DFT results

Within r2SCAN meta-GGA, tetragonal In4Ba6O10TeSe (I4/mmm) is found to have a hole conductivity effective mass (directional harmonic mean) of 0.771 m0 and a ΔE_mix vs. P4/mmm Ba3In2O5Se and P4/mmm Ba3In2O5Te of 3.175 meV per atom.

Within PET-OMat-S (machine-learned potential), monoclinic GaInHg4Ag2Se8 (Pm) is found to have a polycrystalline shear wave velocity of 1.487 km/s and a θD from elastic constants of 161.9 K.

orthorhombic Sn2Ta (010) (Fddd) (9.8 Å thick) was studied in r2SCAN+SOC (remark: doubtful: it includes the strain energy of another functional's geometry), where its surface energy per unit area equals 1.27 J/m2.

trigonal Co2CdF6 (P-31m) was studied in LDA+U, where its me* equals 0.47 m0.

Within GGA-PBEsol, tetragonal PtCo2Ir (100) (P4/nmm) (7.4 Å thick) is found to have a surface energy per unit area of 2.70 J/m2.

Within r2SCAN+SOC, the point defect Mg_Pd^{0} (site 4 of 4) in tetragonal Pd9Ti2Mg (P4/mmm) (48-atom supercell) is found to have a DOS near EF (about ±0.4 eV) of 0.446 states/eV per atom.

hexagonal NiPtY (10-10) (P-62m) (11.7 Å thick) was studied in GGA-PBEsol, where its DOS near EF (about ±0.2 eV) equals 0.703 states/eV per atom.

The point defect Se_Nb in ilmenite-type lithium niobate (R-3) (site fraction 1/8) was studied in r2SCAN meta-GGA, where its substitution energy equals 8.95 eV.

Heusler SnCo2Ti (110) (6.4 Å thick) was studied in GGA-PBEsol, where its surface energy per unit area equals 1.82 J/m2.

Within SevenNet-0 (machine-learned potential), orthorhombic Ti3C2N (010) (Immm) (4.3 Å thick) is found to have a surface energy per unit area of 1.71 J/m2.

Within r2SCAN meta-GGA, the point defect Al_Ge in tetragonal Ti3Ge (I4/mmm) (site fraction 1/9) is found to have a substitution energy of 0.56 eV.

Within GGA-PBEsol, the point defect Bi_S (next to 1 Sb) in a sheet of SbS2 (site fraction 1/20) (remark: doubtful) is found to have an E_vac − E_CBM of 4.39 eV.

monoclinic SmCa4B3O10 (Cm) was studied in mBEEF, where its maximum local spin moment equals 4.984 Bohr magnetons.

Within r2SCAN meta-GGA, orthorhombic Mn5Ge (100) (Cmmm) (7.4 Å thick) (remark: doubtful: it includes the strain energy of another functional's geometry) is found to have a surface energy per unit area of 2.44 J/m2.

rhombohedral cadmium cyanamide (10-10) (R-3m) (4.1 Å thick) was studied in r2SCAN meta-GGA, where its calculated band-gap energy equals 0.00 eV.

The point defect V_H^{0} in a sheet of LuHCl (24-atom supercell) was studied in HSE06 hybrid DFT, where its calculated widest gap in the density of states around EF equals 0.231 eV and its calculated HOMO-LUMO gap equals 0.000 eV.

monoclinic NbTaTi3 (110) (C2/m) (6.4 Å thick) was studied in BEEF-vdW, where its workfunction equals 3.76 eV.

Within GGA-PBEsol, Br substituting for S in 3R β-CuCNS (R3m) (1 in 8) is found to have a substitution energy of 3.06 eV.

A (100)-cut slab of strontium trisulfide (thickness of about 13 Å, with substitution of the outermost S by Te) was studied in GGA-PBEsol, where its E_vac − E_CBM equals 3.98 eV.

Within r2SCAN meta-GGA, triclinic AuLa3S6 (110) (P-1) (10.7 Å thick) (remark: doubtful: the cells may differ in a second way, such as a distortion that only some of them made, so their differences needn't come from the stated change) is found to have an E_vac − E_VBM of 5.51 eV.

Within DFT-LDA, monoclinic ordered ZnSe0.5Te0.5 (010) (Cm) (8.3 Å thick) (remark: doubtful: it includes the strain energy of another functional's geometry) is found to have a surface energy per unit area of 0.43 J/m2.

monoclinic Cu4Ag4PO5 (C2) (distant pair) was studied in DFT-LDA (remark: doubtful: it includes the strain energy of another functional's geometry), where its defect–defect interaction energy (negative if attractive) equals 0.293 eV.

hexagonal Sc2MgB6 (10-10) (P6/mmm) (18.6 Å thick) was studied in r2SCAN meta-GGA, where its DOS near EF (about ±0.2 eV) equals 0.202 states/eV per atom.

Within GGA-PBEsol, orthorhombic BiPd8Sr4Sb3 (Fmm2) is found to have a formation energy of -0.70 eV per atom.